DFT results

crystal & system & method & result & experiment \\
\hline
titanium nitride & uniaxial strain ε = -3% along [001] & DFT-PBEsol & calculated band gap 0.00 eV & unstrained TiN (rock-salt (B1), Fm-3m): band gap = 0 eV (a metal, no gap) \\
anti-CdCl2-type caesium oxide & - & PBE+D3(BJ) & hole mass (harmonic mean over directions) 2.311 m_e & - \\